According to PET-MAD-S 1.6 (machine-learned potential), B4PAsSb2 (Pmm2) has a Debye temperature from elastic constants of 588.1 K.
At the PET-OMat-S (machine-learned potential) level, ordered In₀.₂₅Al₀.₅Ga₀.₂₅Sb₀.₇₅As₀.₂₅ (Pm, no. 6) shows a Debye temperature from elastic constants of 249.7 K.
At the PBEsol level, Ba₂Li₂HfS₅ (C2/m, no. 12) shows a Debye temperature from elastic constants of 281.9 K and a directionally averaged hole effective mass (harmonic mean) of 0.651 m_0.
At the r²SCAN level, K2TlInSb2 (Cm) shows a Debye temperature from elastic constants of 128.2 K.
According to PBEsol, Zr₂BC (Cmcm, no. 63) (at the lattice parameters of Zr₂BN) has a Debye temperature from elastic constants of 675.7 K.
According to PET-MAD-S 1.6 (machine-learned potential), In₅AlSb₆ (Pm, no. 6) has a Debye temperature from elastic constants of 202.6 K.
According to r²SCAN, Cu₂PbSeS₂ (Cc, no. 9) has a Debye temperature from elastic constants of 212.3 K.
According to PET-MAD-S 1.6 (machine-learned potential), CsRbAgBi (Amm2) has a Debye temperature from elastic constants of 102.4 K.
At the HSE06 level, ordered K₀.₅Rb₂.₅CuBr₂ (C2/m, no. 12) shows a Debye temperature from elastic constants of 131.4 K.
According to HSE06, Ti₂IrAl₅ (C2/m, no. 12) has a Debye temperature from elastic constants of 480.7 K.
According to r²SCAN, Sr₄Ni₃P (Pmm2, no. 25) (at the lattice parameters of Sr₄Pt₃P) has a Debye temperature from elastic constants of 224.4 K.
At the r²SCAN level, ordered TiSi₀.₅Ge₀.₅O₄ (I4̄m2, no. 119) shows a Debye temperature from elastic constants of 706.1 K.
At the PBEsol level, KIrSe2 (R-3m) shows a Debye temperature from elastic constants of 255.9 K.
According to PET-OMat-S (machine-learned potential), LaCu2Ga (R-3m) has a Debye temperature from elastic constants of 260.9 K.
At the r²SCAN level, Sr₄Pt₃P (Pmm2, no. 25) shows a Debye temperature from elastic constants of 206.8 K.
According to r²SCAN, Li₂CdSiS₂Te₂ (C2, no. 5) has a Debye temperature from elastic constants of 232.6 K.
Experimentally, MoC (phase not stated) has a Debye temperature of 620 K. At the r²SCAN level, WC-type MoC shows a Debye temperature from elastic constants of 814.0 K.
According to PBEsol, ordered Sr₀.₅Ca₀.₅N₂ (C2, no. 5) has a Debye temperature from elastic constants of 421.8 K.
At the PBEsol level, InGa3SbAs3 (P1) shows a Debye temperature from elastic constants of 279.0 K.
According to PBEsol, Al₂Te₃ (I4₁md, no. 109) has a Debye temperature from elastic constants of 160.2 K.
At the HSE06 level, Sr2CoAl (R3m) shows a Debye temperature from elastic constants of 145.5 K.
At the PBEsol level, La₄SbP₂Te (P2/m, no. 10) (at the lattice parameters of La₄SbP₂Se) shows a Debye temperature from elastic constants of 277.5 K.
At the r²SCAN level, GaSeS (P1) shows a Debye temperature from elastic constants of 223.3 K.
According to r²SCAN, SrPdCoAl₅ (Imm2, no. 44) has a Debye temperature from elastic constants of 406.5 K.